Calculated properties

At the transition-state theory on HSE06-D3(BJ)//r²SCAN+rVV10 level, diethylzinc adsorbed on a full inhibitor layer of (dimethylamino)trimethylsilane (bound by SiMe3(NMe2) + H* → SiC3H9* + C2H7N; 2.5 per nm²) on amorphous HfO$_2$ with 6.7 OH/nm² (surface cell area 1.19 nm²) (remark: not checked against measurements; one patch of a glass that a learned potential made; with estimated vibrations) shows an Arrhenius activation energy for molecular desorption (250 °C) of 0.55 eV, a log10 of the rate constant for non-dissociative desorption in s⁻¹ at 150 °C of 10.4, a log10 of the rate constant for non-dissociative desorption in s⁻¹ at 250 °C of 11.7 and a log10 of the rate constant for non-dissociative desorption in s⁻¹ at 350 °C of 12.5.
According to transition-state theory on r²SCAN+rVV10, bis(N,N'-diisopropylacetamidinato)manganese adsorbed on methyl-terminated amorphous SiO$_2$ with residual OH (2.8 Si-CH$_3$ and 1.4 OH per nm²), a model of SiOCH (surface cell area 1.45 nm²) (remark: not checked against measurements; one patch of a glass that a learned potential made; the slab may have a lower form) has an Arrhenius activation energy for molecular desorption (250 °C) of 1.01 eV, a log10 of the pre-exponential factor for molecular desorption in s⁻¹ at 250 °C of 20.1, a log10 of the rate constant for non-dissociative desorption in s⁻¹ at 150 °C of 8.1, a log10 of the rate constant for non-dissociative desorption in s⁻¹ at 250 °C of 10.4, a log10 of the rate constant for non-dissociative desorption in s⁻¹ at 350 °C of 11.9 and a log10 of the rate constant for non-dissociative desorption in s⁻¹ at 450 °C of 13.0.
At the transition-state theory on optB88-vdW//r²SCAN+rVV10 level, Mo(CO)6 adsorbed on bare TiN(100) slab (surface cell area 1.16 nm²) (remark: not checked against measurements) shows an Arrhenius activation energy for molecular desorption (250 °C) of 1.29 eV, a log10 of the rate constant for non-dissociative desorption in s⁻¹ at 150 °C of 4.2, a log10 of the rate constant for non-dissociative desorption in s⁻¹ at 250 °C of 7.2, a log10 of the rate constant for non-dissociative desorption in s⁻¹ at 350 °C of 9.1 and a log10 of the rate constant for non-dissociative desorption in s⁻¹ at 450 °C of 10.5.
According to transition-state theory on optB88-vdW//r²SCAN+rVV10, tris(cyclopentadienyl)lanthanum adsorbed on a full inhibitor layer of aniline (bound by aniline → C6H6N* + ½ H2; 2.7 per nm²), less one molecule per cell, on bare W(110) (1.48 nm² cell) (remark: not checked against measurements; with estimated vibrations) has an Arrhenius activation energy for molecular desorption (250 °C) of 1.75 eV, a log10 of the rate constant for non-dissociative desorption in s⁻¹ at 150 °C of -1.3, a log10 of the rate constant for non-dissociative desorption in s⁻¹ at 250 °C of 2.7 and a log10 of the rate constant for non-dissociative desorption in s⁻¹ at 350 °C of 5.4.